DFT results

## a rearranged form of bare monoclinic HfO2(001), after replacing 0.9 O per nm² by 2 Br each, 1.05 nm² cell
r2SCAN+rVV10 results
shift of the vacuum level from the unmodified surface (against the potential deep in the slab): 0.32 eV

## a rearranged form of fluorinated rutile TiO2(110), with terminal F and bridging F, after adsorbing 3.5 HF per nm², 1.15 nm² cell
r2SCAN+rVV10 results
remark: a rebuilt layer, which a real surface needn't reach; sensitive to the slab's thickness
shift of the vacuum level from the unmodified surface (against the potential deep in the slab): -0.48 eV

## NH2/NH-terminated β-Si3N4(0001) (6.0/6.0 per nm²) after swapping 2.0 NH2 per nm² for Cl, surface area of 1.50 nm² per cell
rev-vdW-DF2//r2SCAN+rVV10 results
shift of the vacuum level from the unmodified surface (against the potential deep in the slab): 0.80 eV

## originally adsorbate-free amorphous Al2O3 following an uptake of 2.7 HCl per nm², surface area of 1.11 nm² per cell
r2SCAN+rVV10 results
remark: a rebuilt layer, which a real surface needn't reach; one patch of a glass that a learned potential made
shift of the vacuum level from the unmodified surface (against the potential deep in the slab): 0.06 eV

## OH-terminated amorphous SiO2 (restructured, HF uptake of 1.4 molecules nm⁻²), surface area of 1.45 nm² per cell
rev-vdW-DF2//r2SCAN+rVV10 results
remark: a rebuilt layer, which a real surface needn't reach; one patch of a glass that a learned potential made
shift of the vacuum level from the unmodified surface (against the potential deep in the slab): 0.23 eV

## fluorinated bixbyite In2O3(111), with 3.4 bridging F per nm², after adsorbing 0.6 HF per nm², 1.78 nm² cell
RPBE//r2SCAN+rVV10 results
shift of the vacuum level from the unmodified surface (against the potential deep in the slab): -0.15 eV

## initially bare AlN(10-10) surface at HF coverage of 3.2 nm⁻², surface area of 0.93 nm² per cell
r2SCAN+rVV10 results
shift of the vacuum level from the unmodified surface (against the potential deep in the slab): 1.24 eV

## Br-covered Si(100) at 6.8 Br atoms/nm², starting from the clean p(2×2) buckled-dimer surface, surface area of 1.18 nm² per cell
HSE06//r2SCAN+rVV10 results
remark: r2SCAN+rVV10 missed its lab check on level shifts
shift of the vacuum level from the unmodified surface (against the potential deep in the slab): 0.51 eV

## initially bare Si0.5Ge0.5(100), with buckled dimers (p(2×2)), after adsorbing 13.1 Br per nm², surface area of 1.23 nm² per cell
HSE06//r2SCAN+rVV10 results
remark: a rebuilt layer, which a real surface needn't reach; one random arrangement of the alloy; r2SCAN+rVV10 missed its lab check on level shifts
shift of the vacuum level from the unmodified surface (against the potential deep in the slab): 0.86 eV

## initially bare amorphous InGaZnO4, after adsorbing 6.9 H per nm², 1.16 nm² cell
HSE06//r2SCAN+rVV10 results
remark: a rebuilt layer, which a real surface needn't reach; one patch of a glass that a learned potential made
shift of the vacuum level from the unmodified surface (against the potential deep in the slab): -0.52 eV